Calculated properties

[DFT (PBEsol)] diffusion of the pair of substitutional S and a vacancy on Al sites along the Σ11 (113)[1-10] symmetric tilt grain boundary in L12 Al3Sc (remark: not checked against measurements): segregation energy from the same defect in bulk Al3Sc (negative if bound) = -0.85 eV